First-principles data

| Formula | Symmetry | Case | Theory | Remark | Result | experimental value |
|---|---|---|---|---|---|---|
| (010) PbHfCa2O6 surface | P2_1/c, #14 | 8.7 Å slab | r2SCAN | - | IP 6.45 eV | - |
| bismuth niobate (BiNbO4) | I4_1/a, #88 | - | MACE-MPA-0 (machine-learned potential) | - | lowest zone-center optical phonon frequency (negative if imaginary) 65.34 cm-1 | - |
| (110) IrTaTi2 surface | P4/mmm, #123 | 4.4 Å slab | v2-sregTM | - | work function φ 4.40 eV | - |
| Pt3SnSe8 | C2/m, #12 | - | HSE06 | - | calculated maximum gap around the Fermi energy 0.422 eV; calculated energy gap between occupied and unoccupied states 0.422 eV | - |
| SnSi2N4 | Cc | neutral Sn vacancy, 28-atom cell | GW (G0W0@r2SCAN) | - | calculated energy gap between occupied and unoccupied states 1.316 eV | - |
| ordered inverse spinel zinc orthotitanate | - | - | HSE06 | - | calculated maximum gap around the Fermi energy 4.165 eV; calculated energy gap between occupied and unoccupied states 4.165 eV | Zn2TiO4 (cubic inverse spinel, Fd-3m): optical gap 3.56 eV (direct Tauc plot, phase assigned within multiphase powder, diffuse reflectance Tauc plot) |
| AlScN2 | Pmc2_1, #26 | neutral Vac_N (4-fold site), supercell of 32 atoms | r2SCAN | doubtful: the moment doesn't fit the electron count, so bands are partly filled on this k-mesh | net spin magnetic moment per cell 0.852 μ_B; largest single-site spin moment (m_max) 0.158 μ_B | - |
| (11-20) AgAuMgSr surface | R3m, #160 | 9.4 Å slab | HSE06 | - | work function φ 3.41 eV | - |
| Al2Cu4Ag | - | (100) thin film, with a thickness of about 8 Å, orientation given in the ordered crystal's own axes | HSE06 | - | calculated E_gap 0.00 eV | - |
| Au8Ag3In2 | Cmmm | - | r2SCAN | - | E_f -0.08 eV atom⁻¹ | - |
| (10-10) ZnNi3Sc2 surface | P6_3/mmc, #194 | 4.3 Å slab | PET-OMat-S (machine-learned potential) | - | surface energy γ 1.55 J/m2 | - |
| Na2HfI6 | - | neutral Na vacancy in a sheet, 36-atom cell | optB88-vdW | - | net spin magnetic moment per cell 0.994 μ_B; largest single-site spin moment (m_max) 0.118 μ_B | - |